Simulation summary

## bilayer with BiOBr on top of SnSe2
r²SCAN+rVV10 results
interlayer adhesion energy: 11.38 meV/Å^2
d_int: 3.522 Å
interfacial dipole: -0.044 eV

## HfSe2 on PtTeSe
r²SCAN+rVV10 results
interlayer adhesion energy: 14.33 meV/Å^2
d_int: 3.382 Å
interfacial dipole: -0.025 eV

## ZrNI on In2Se3-up
r²SCAN+rVV10 results
remark: unreliable, as it has next to no gap
interlayer adhesion energy: 14.23 meV/Å^2
d_int: 3.638 Å

## bilayer with SnS2 on top of GeH
r²SCAN+rVV10 results
remark: unreliable, as it has next to no gap
interlayer adhesion energy: 8.24 meV/Å^2
d_int: 2.655 Å
interfacial dipole: -0.02 eV

## bilayer with WSe2 on top of ZrSe3
r²SCAN+rVV10 results
interlayer adhesion energy: 17.17 meV/Å^2
d_int: 3.534 Å
interfacial dipole: 0.003 eV

## bilayer with HfSeS on top of MoSe2
r²SCAN+rVV10 results
interlayer adhesion energy: 15.41 meV/Å^2
d_int: 3.432 Å
interfacial dipole: 0.032 eV

## bilayer with ZrSe3 on top of HfS2
r²SCAN+rVV10 results
interlayer adhesion energy: 14.95 meV/Å^2
d_int: 3.427 Å
interfacial dipole: -0.096 eV

## bilayer with MoS2 on top of ZrS3
r²SCAN+rVV10 results
interlayer adhesion energy: 17.44 meV/Å^2
d_int: 3.342 Å
interfacial dipole: 0.049 eV